r2SCAN+rVV10 run on Ag3 K2 Mn3 Te6 in Imm2 finished: formation energy = -0.56 eV per atom
r2SCAN+rVV10 run on Mg2TiO3(TeO3) in R-3 finished: magnetic moment = 0.00 μB per atom